First-principles data

Crystal, Space group, Case, Method, "r_min(N–Al), charge state q = 0 [Å]", "Distance of the N atom from the lattice site, charge 0 [Å]"
cubic ordered AlSb0.75As0.25, No. 215, "substitutional N impurity at the As site (N_As), atomically ordered alloy", DFT-HSE06, 2.03, 0.01